[DFT (PBEsol)] RuAl [Pm-3m], step along [011] on the Al-ended (100) surface, unreconstructed, one layer high, from the vicinal (3 -1 1) surface with terraces 6.3 Å wide, second lowest-energy edge termination in PBEsol at midway chemical potentials, whose least coordinated atom is Al with 4 neighbours, with 1 more Al atom per period than the crystal and its terraces would have, for the Al atom with 13 neighbours within 3.09 Å: displacement u_⊥ from the bulk lattice site (normal to the vicinal plane, positive outwards) = -0.03 angstrom, average change from bulk in the lengths of bonds to neighboring atoms = -0.5 %